First-principles data

At the r2SCAN+rVV10 with HSE06 band edges level, a lead sulfide (110)/barium iodide (101) stack shows a valence offset (film less substrate) of 1.74 eV and a conduction offset (film less substrate) of -1.71 eV. According to r2SCAN+rVV10 with HSE06 band edges, platinum(001)/SrO-terminated strontium titanate (001) has an electron barrier of 1.33 eV. According to r2SCAN+rVV10, Fm-3m Mg2Sn(110) on P212121 Ag2SiO3(001) has a work of separation of 2.55 J/m², a shortest distance across of 1.98 Å and an interface dipole of -0.141 eV. At the r2SCAN+rVV10 with HSE06 band edges level, a magnesium germanium arsenide (001)/InGaO3(11-20) stack shows a valence offset (film less substrate) of 2.62 eV and a conduction offset (film less substrate) of 0.837 eV. According to r²SCAN, the (11-20) surface plane of hexagonal LaTiGe3 [P63/mmc] has a work function of 4.20 eV. According to r2SCAN+rVV10 with HSE06 band edges, a magnesium iodide/WSi2N4 van der Waals heterostructure (remark: this method failed a lab check: barrier for holes) has a hole barrier from the lower sheet into the upper of 1.07 eV. According to r2SCAN+rVV10, BaPdS2(010) grown on tungsten diselenide (0001) has a work of separation of 0.433 J/m², a shortest distance across of 3.48 Å and an interface dipole of -0.590 eV. At the r2SCAN+rVV10 level, aluminum(111) grown on Pt3Ge2(001) shows a work of separation of 2.47 J/m², a shortest distance across of 2.40 Å and a contact potential of -0.841 eV.